Calculated properties

Crystal, Space group, Case, Theory, Remark, Result, lab value
BiCuS₂(1 0 0) surface, "Fdd2, orthorhombic", 3.8 Å thin film, DFT (LDA), doubtful: it includes the strain energy of another functional's geometry, surface energy 0.29 J/m^2, -
V2MoSi, P42/mmc, "neutral Si-on-V antisite, 32-atom cell", DFT-r2SCAN, "doubtful: the average over energy may be far from the value at the Fermi level itself, and can even change the other way", "near-Fermi-level density of states (DOS, window half-width ≈ 0.4 eV) 0.604 states/eV per atom", -
AgNCO, "P2₁/m, monoclinic", "Be_N defect, 1-in-12 replacement", rVV10, -, substitutional energy 1.71 eV, -
Tc₂Ca₂Sr₃BaO₁₂, "P4̄, tetragonal", -, MS1, doubtful: it includes the strain energy of another functional's geometry, enthalpy of mixing ΔH_mix from the I4/m end members Ba₂CaTcO₆ and Sr₂CaTcO₆ 4.738 meV atom⁻¹, -
Cd₂SeS, "P4̄m2, tetragonal", -, Stillinger-Weber (force field), -, V/N 26.2 Å³/atom, -
TaIrO4, C2/m, "(001) surface, 12.7 Å film", HISS+SOC, -, calculated smallest direct gap 2.916 eV, -
Cu₂Ba₂PAs, "Amm2, orthorhombic", -, DFT-PBEsol, -, "near-Fermi-level density of states (DOS, window half-width ≈ 0.4 eV) 0.226 states/eV per atom", -
kesterite-type CZTSe, -, -, DFT-PBEsol, -, calculated widest band gap in the vicinity of the Fermi level 0.218 eV; calculated HOMO-LUMO energy gap ΔEHL 0.032 eV, "band gap = 1.0 eV (kesterite, approximate value)"
RhRuCaC₂, "I4̄m2, tetragonal", "Pd_Ru defect, 1-in-5 replacement", DFT-PBEsol, -, "near-Fermi-level density of states (DOS, window half-width ≈ 0.4 eV) 0.298 states/eV per atom", -
Ni₃Co₈Ir, "P3m1, trigonal", -, DFT-PBEsol, -, formation enthalpy 0.05 eV atom⁻¹, -
Sc2BiS, R-3m, "(11-20) surface, 3.8 Å film", DFT-r2SCAN, -, "near-Fermi-level density of states (DOS, window half-width ≈ 0.2 eV) 0.724 states/eV per atom", -
KNa2YCl6, R3, "neutral Y-on-Na antisite (site 2 of 2), 30-atom cell, from the pure elements", r²SCAN+D3(BJ), -, formation energy 2.20 eV, -
ZnCu₄Zr, "F4̄3m, cubic", "V_Zn⁰ defect, 24-atom supercell, referenced to the pure elements", DFT-PBEsol, -, formation energy 2.06 eV, -
galena (lead sulfide), -, -, M06-HF, -, calculated widest band gap in the vicinity of the Fermi level 5.344 eV; calculated HOMO-LUMO energy gap ΔEHL 5.344 eV, band gap = 0.4 eV (298 K)
PtLaSbO₆, "P312, trigonal", "Sbᵢ⁰ defect, periodic cell with 54 atoms", vdW-DF, -, total magnetization of the cell 1 Bohr magnetons; highest spin magnetic moment among all atomic sites 0.239 Bohr magnetons, -
NiV₂O₆ (nickel metavanadate), "Amm2, orthorhombic", "(0 1 0) facet, 8.0 Å thin film", DFT-HSE06, -, average nearest-neighbor distance 1.715 Å; separation of the film's two opposite outermost atomic planes 7.756 Å; minimum interatomic distance 1.542 Å, -